formula, space group, method, calculated minimum direct energy gap [eV]
monoclinic Mg2CdZnSe4 (magnesium cadmium zinc selenide), "Cm, monoclinic", BLYP+D3, 1.754
cubic MgSO4, "F-43m, cubic", GGA-PBEsol, 5.429